ScNiCr2O6 [R3, No. 146], uniaxial [11-20] strain of -1.2%
functional: r²SCAN
total magnetic moment per atom: 0.30 μB/atom

La3YAu4Ge4 [C2/m, No. 12]
functional: PET-OMat-S (machine-learned potential)
V/N: 23.5 Å3/atom

LaCoGe3 [I4mm], +2% biaxial strain in the (001) plane, other dimensions held
functional: r²SCAN
nearest-neighbor distance averaged over all atoms: 2.516 Å
min. Co–1NN distance: 2.307 Å
distance from Co to its farthest first-shell neighbor: 2.385 Å

C42H24N16Te2 [P-1, No. 2]
functional: rVV10
remark: without LO-TO splitting
highest Γ-point phonon frequency: 3195 cm⁻¹

Mn4Si7 [P-4c2], +0.8% uniaxial strain along [001]
functional: HSE
remark: doubtful
hole effective mass m_h* harmonically averaged over directions: 1.822 m₀

CaCdTi4O8 [Amm2, No. 38]
functional: GFN1-xTB (tight binding)
lowest zone-center optical phonon frequency (negative if imaginary): -338.9 cm⁻¹

K2CdSnBr6 [R3, No. 146]
functional: GGA-PBEsol
V/N: 33.5 Å3/atom

TaAg3Al2 [P63/mmc, No. 194]
functional: HSE
average DOS within approximately ±0.4 eV of the Fermi level: 0.329 states/eV per atom

C10H6Br2N2O4 [P-1, No. 2]
functional: HSE06+D3
calculated minimum direct band gap: 2.316 eV

Ba3SiS4O [R3m, No. 160], at a pressure of 2 GPa
functional: HSE
a-axis length: 9.159 Å
c lattice constant: 9.960 Å
mass density: 4.023 g/cm³
nearest-neighbor distance averaged over all atoms: 2.319 Å
min. S–1NN distance: 2.115 Å
distance from S to its farthest first-shell neighbor: 3.495 Å

NaAu3ZrTe4 [P-42m], -1.2% biaxial strain in the (100) plane
functional: GGA-PBEsol
remark: doubtful
hole effective mass m_h* harmonically averaged over directions: 0.593 m₀

In6S7 [P21/m, No. 11], uniaxial [010] strain of +0.8%
functional: r²SCAN
ΔE vs. the undeformed cell: 0.326 meV per atom
σ_uniaxial (tensile > 0): 0.598 GPa

C22H19NOSe [P1, No. 1], at a pressure of 3 GPa
functional: DFT-LDA
calculated minimum direct band gap: 1.876 eV

PbZn7O8 [P3m1, No. 156]
functional: r²SCAN
electron effective mass m*: 0.63 m₀

Ge2Sn2STe3 [P4mm]
functional: v2-sregTM
energy at which optical absorption first reaches 10 per micrometre: 0.799 eV
reflectance at 589 nm: 64.89 %
refractive index at 589 nm: 3.825
refractive index at 193 nm: 1.107
extinction coefficient at 193 nm: 2.020

C10H8Br2Fe [P21, No. 4]
functional: PET-OMat-S+D3(BJ) (machine-learned potential)
lowest zone-center optical phonon frequency (negative if imaginary): -76.38 cm⁻¹

W2Co4CuNi [P4/nmm, No. 129]
functional: r²SCAN
calculated E_gap: 0.00 eV

HfZr3Co4Fe4In4 [P-43m, No. 215]
functional: mBEEF
calculated E_gap: 0.22 eV

C20H17ClN2O4 [P1], at 1.5 GPa
functional: DD-PBE0
calculated E_gap: 5.18 eV

YbFe2Ge2 [I4/mmm, No. 139], AFM stacking of FM (001) layers
functional: HSE
total magnetic moment per atom: 0.00 μB/atom

V4N [Pm-3m, No. 221], (110) biaxial strain, ε = +1%
functional: LDA (VWN)
average DOS within approximately ±0.2 eV of the Fermi level: 1.196 states/eV per atom

LaIn2O4 [Cmcm, No. 63]
functional: r²SCAN
K_0: 137 GPa

Cs3H2F [Cmmm, No. 65]
functional: HSE
ΔE relative to the I4/mmm configuration: 0.825 meV per atom

Fe9Al2In [P-3m1, No. 164]
functional: MACE-MPA-0 (machine-learned potential)
Voigt–Reuss–Hill shear modulus: 40.61 GPa
E_VRH: 111.1 GPa
elastic stiffness c11: 250.9 GPa
elastic stiffness c12: 102.0 GPa
elastic stiffness c13: 70.13 GPa
elastic stiffness c33: 276.9 GPa